First-principles data

Formula	Space group	Case	Theory	Remark	Effective mass of electrons [m_0]	observed
cotunnite-type strontium dihydride	Pnma	-2.4% biaxial strain in the (001) plane	WC	-	0.54	-
Cd4Se2STe	Pmm2	-	PBE	-	0.06	-
cubic K3Sb	Fm-3m	-	LDA	-	0.13	-
orthorhombic Hf2KO6Sc	Pmm2	-	LAK	-	0.91	-
CuAlW2O8	C2/c	-	PBEsol	-	1.54	-
cubic cadmium(II) sulfide	F-43m	+0.75% biaxial strain in the (110) plane	GLLB-SC	-	0.17	unstrained CdS (P63mc): electron mass 0.21 m_e (average weighted mass)
hexagonal B2NP	P-6m2	at 2 GPa	GFN1-xTB (tight binding)	-	0.86	-
3R-gallium(II) selenide	-	+1% biaxial strain in the (0001) plane	optB88-vdW	doubtful: the gap is so narrow that the bands may be inverted	0.07	unstrained GaSe (phase not stated): electron mass 0.5 m_e (in the basal plane, indirect-gap conduction band minimum)
cubic PbSiO3 (lead(II) metasilicate)	Pm-3m	-0.8% biaxial strain in the (111) plane	PBE+SOC	-	0.29	-
orthorhombic ordered ZnS0.2Se0.4Te0.4	Imm2	-1.6% uniaxial strain along [100]	r2SCAN	-	0.14	-
monoclinic PtS4Zr	P2/m	-4.5% uniaxial strain along [010]	PBEsol	doubtful	0.33	-
rhombohedral KLuF4 (potassium lutetium tetrafluoride)	R-3m	-	PBEsol	-	0.52	-
orthorhombic BaO6PbZr2	Pmm2	-1.5% biaxial strain in the (100) plane	PBE	-	0.72	-
tetragonal ordered Hf0.5Zr0.5GeO4	I-4	+1.6% biaxial strain in the (001) plane	revTPSS	-	0.77	-
PbHgSe2	P3m1	-	LDA	doubtful	0.28	-
rhombohedral ordered In0.5Ga0.5AlO3	R3	-3.6% biaxial strain in the (10-10) plane, other dimensions held	PBEsol	-	0.34	-
rhombohedral ordered SnS1.75Se0.25	R3m	-0.8% biaxial strain in the (10-10) plane	LDA	-	0.36	-
trigonal ZnSiN2 (zinc silicon nitride)	P3m1	-	revPBE	-	0.22	-
SnSi2S6	C2	-	mBJ	-	0.67	-
Ba2ZnWO6	Fm-3m	+1.2% uniaxial strain along [110]	PBEsol	doubtful	1.43	-
InB7N8	Cmm2	at 4 GPa	GFN1-xTB (tight binding)	-	1.10	-
α-cristobalite SiO2	P41212	-	r2SCAN	-	0.54	SiO2 (amorphous): electron mass 0.5 m_e (film, tunnelling effective mass, thermally grown thin oxide, Fowler-Nordheim tunnelling)
ZrSiO4	C2221	on the lattice of GeSiO4	PBE	doubtful	1.97	-
monoclinic ordered ScIn0.5Ga0.5S3	Cm	+2% biaxial strain in the (001) plane	PBEsol	-	0.85	-
monoclinic Ge3O8Ti	C2/m	+2% biaxial strain in the (010) plane, other dimensions held	r2SCAN	-	1.26	-
rhombohedral Cd3Cu2P10	R3m	-1% uniaxial strain along [1-100]	PBEsol	doubtful	0.23	-
HfGe2SiO8	Pm	on the lattice of HfTi2SiO8	r2SCAN	-	0.35	-
Ba3HfZr2O9	Amm2	on the lattice of Ba3HfTi2O9	LDA	-	0.45	-
InP (indium(III) phosphide)	-	-	PBEsol	-	0.04	electron mass 0.077 m_e (zincblende, 300 K)
nordenskiöldine (B2CaO6Sn)	-	-0.5% biaxial strain in the (10-10) plane	PBE	-	0.71	-
tetragonal Ga2S2Te	I4_1md	+3.6% biaxial strain in the (001) plane, other dimensions held	r2SCAN+D3(BJ)	doubtful	0.51	-
tetragonal BaO (barium monoxide)	P4/nmm	on the lattice of PbO	r2SCAN+rVV10	-	0.53	unstrained BaO (phase not stated): electron mass 0.59 m_e (600 K, Hall mobility)